1. (1 1 0)-oriented GaAgMgCa surface [F4̄3m], 4.9 Å film: vdW-DF3-opt2 DOS near E_F (about ±0.2 eV) 0.529 states/eV per atom
2. Mn₂CrSi [P4/mmm]: MVS DOS near E_F (about ±0.2 eV) 0.679 states/eV per atom, avg. Fermi velocity v_F 2.579 10⁵ m/s
3. uranium antimonide (USb) [Pm3̄m], (1 1 0) surface, 13.0 Å film: MGGAC DOS near E_F (about ±0.2 eV) 0.637 states/eV per atom, spin polarisation near the Fermi level 69.03 %, largest on-site spin moment 2.910 μ_B
4. LaRhSn [P-62m], (10-10) surface, 19.3 Å film: DFT-r2SCAN DOS near E_F (about ±0.2 eV) 0.672 states/eV per atom